Simulation summary

Q: What does HSE06 hybrid DFT give for HfTiCo2W2 (Imm2) (remark: without LO-TO splitting)?
A: The highest zone-center phonon is 321 cm⁻¹.